Computed values

optB86b-vdW gives Ca4Pd4ZnHg [C2/m] a density of electronic states g(E) within roughly 0.2 eV on either side of the Fermi level of 0.425 states/eV per atom.